DFT results

m-hafnium oxide, H at an interstitial site paired with substitutional Zr on the Hf site, charge +1, C1 symmetry, local vibrational mode: the highest of 2, mainly a stretch of O-H | RPBE at r2SCAN's lattice | harmonic wavenumber 3420 cm-1
β-silicon nitride (P63/m), substitutional Mg on the Si site, charge -2, Cs symmetry, local vibrational mode: the 3rd highest of 3, mostly of atoms other than the defect's Mg | RPBE at r2SCAN's lattice (remark: may lie within the host's longitudinal optical band) | harmonic wavenumber 1181 cm-1
adsorbate-free Ru(0001), band of the rock of CH3 bonded to Ru and Si (the 2nd highest in wavenumber of 3 such; one mode per cell) at the reacting site before the step Cl* + SiMe3* → SiMe3Cl (earlier: SiMe3Cl dissociates at its bond to Cl), cell area 1.0 nm² | rev-vdW-DF2 (remark: such values missed their lab check in r2SCAN+rVV10) | harmonic wavenumber 754 cm-1
otherwise clean Si(001)-2×1, loss peak (mostly the Ge-H stretch of GeH bonded to three Si; the lower in wavenumber of 2 such) in the infrared difference spectrum (after less before, reacting groups only, field normal to the surface, 20 cm-1 line width) of the step H* + H* → H2(g) (at neighbouring atoms of two dimers in one row (Ge-H and Ge-H)), 2.4 nm² cell | r2SCAN+rVV10 (remark: the product may have lower forms) | harmonic wavenumber 2059 cm-1
α-cristobalite SiO2(101) surface with 4.9 OCH3/nm², band of the symmetric C-H stretch of CH3 bonded to O (8 modes per cell), cell area 1.6 nm² | DFT (PBEsol) (remark: such values missed their lab check in r2SCAN+rVV10) | harmonic wavenumber (intensity-weighted mean) 2926 cm-1
tungstenite (tungsten disulfide) (P63/mmc), H at an interstitial site paired with substitutional C on the S site, 2H polytype, at the measured lattice, charge -1, C3v symmetry, local vibrational mode: the highest of 4, mainly a stretch of C-H | DFT (PBEsol) | harmonic wavenumber 3006 cm-1
(000-1)-oriented 4H-SiC with bilayer surface steps and an adlayer of H, band of the bend of SiH bonded to three C (4 modes per cell) at the reacting site before the step H* + H* → H2(g) (at two neighbouring atoms of a step's edge (Si-H and Si-H); with very narrow terraces), cell area 2.6 nm² | rev-vdW-DF2 (remark: less sure, as it couples to atoms that were held) | harmonic wavenumber (intensity-weighted mean) 778 cm-1
α-Al2O3 (R-3c), C on Al's site next to C on O's site, charge +3, C1 symmetry, local vibrational mode: the 2nd highest of 4, mainly a stretch of O-C | RPBE at r2SCAN's lattice (remark: its lab check passed, but had no case like this; the structure may be metastable in r2SCAN) | harmonic wavenumber 1091 cm-1